* CrPt8Ga2 (C2/m): r2SCAN N(EF) with SOC 0.69 per eV per atom
* Ba2Pt6ZnSi (R-3m): r2SCAN N(EF) with SOC 0.18 per eV per atom
* LaBi (Fm-3m): r2SCAN+rVV10 N(EF) with SOC 0.16 per eV per atom
* Ir₆WNb (No. 123): r2SCAN N(EF) with SOC 0.40 per eV per atom, cohesive energy Ec including the spin-orbit interaction 7.02 eV atom⁻¹
* Pt₂Co (No. 139): r2SCAN N(EF) with SOC 0.70 per eV per atom, cohesive energy Ec including the spin-orbit interaction 5.11 eV atom⁻¹
* CaMgBi (I4/mmm): r2SCAN+rVV10 N(EF) with SOC 0.20 per eV per atom
* Al₂RePa (No. 11): r2SCAN N(EF) with SOC 0.62 per eV per atom
* Ti₃FeTe₆ (No. 148): r2SCAN N(EF) with SOC 0.40 per eV per atom
* SnFe₅ (No. 12): r2SCAN N(EF) with SOC 0.48 per eV per atom
* Al₂Th₃ (No. 127): r2SCAN N(EF) with SOC 1.25 per eV per atom
* Au₅Ba₄Ge₃ (No. 8): r2SCAN N(EF) with SOC 0.32 per eV per atom
* RhNbSb (No. 216): r2SCAN N(EF) with SOC 0.64 per eV per atom
* LaPbO (No. 129): r2SCAN N(EF) with SOC 0.26 per eV per atom
* Rh₉WV₂ (No. 123): r2SCAN N(EF) with SOC 0.53 per eV per atom, cohesive energy Ec including the spin-orbit interaction 5.70 eV atom⁻¹
* Ir₂ScO₆ (No. 162): r2SCAN N(EF) with SOC 0.52 per eV per atom, cohesive energy Ec including the spin-orbit interaction 5.39 eV atom⁻¹
* ReAg₃I₂Cl₆ (No. 12): r2SCAN+rVV10 N(EF) with SOC 0.35 per eV per atom
* PtMn₃ (No. 194): r2SCAN N(EF) with SOC 0.49 per eV per atom, cohesive energy Ec including the spin-orbit interaction 4.16 eV atom⁻¹
* AuCu₃Ba₂ (No. 69): r2SCAN N(EF) with SOC 0.39 per eV per atom
* Zn₁₁HfMg (No. 12): r2SCAN N(EF) with SOC 0.23 per eV per atom, cohesive energy Ec including the spin-orbit interaction 1.91 eV atom⁻¹
* HfY₂As₃ (No. 164): r2SCAN N(EF) with SOC 0.25 per eV per atom
* RhPt5B3 (C2/m): r2SCAN N(EF) with SOC 0.24 per eV per atom, cohesive energy Ec including the spin-orbit interaction 5.72 eV atom⁻¹
* InCu₂Pt₈ (No. 12): r2SCAN N(EF) with SOC 0.76 per eV per atom
* Pt₂MnLa (No. 166): r2SCAN N(EF) with SOC 0.39 per eV per atom, cohesive energy Ec including the spin-orbit interaction 5.29 eV atom⁻¹
* Pt₉FeNb₂ (No. 123): r2SCAN N(EF) with SOC 0.26 per eV per atom, cohesive energy Ec including the spin-orbit interaction 5.83 eV atom⁻¹
* Ga₃Ir₄La₂Sb (No. 115): r2SCAN N(EF) with SOC 0.44 per eV per atom
* Pt₃Ni₃Mo (No. 176): r2SCAN N(EF) with SOC 0.73 per eV per atom
* SnMgBa (No. 194): r2SCAN N(EF) with SOC 0.08 per eV per atom
* Ti₁₁Sb₅ (No. 97): r2SCAN N(EF) with SOC 0.90 per eV per atom
* SnZn₄Ag₃Sr₂ (No. 115): r2SCAN N(EF) with SOC 0.51 per eV per atom
* Ti₅Ge₂Bi (No. 140): r2SCAN N(EF) with SOC 0.96 per eV per atom
* CaHf4S8 (R-3m): r2SCAN N(EF) with SOC 0.32 per eV per atom, cohesive energy Ec including the spin-orbit interaction 5.72 eV atom⁻¹
* Ga₂Au₂ZrHf (No. 187): r2SCAN N(EF) with SOC 0.29 per eV per atom